Calculated properties

Within HSE03, the (110) surface plane of Pt$_{4}$NiAg intermetallic (P4/mmm) (5.8 Å film) (remark: doubtful) is found to have a vacuum work function of 5.08 eV.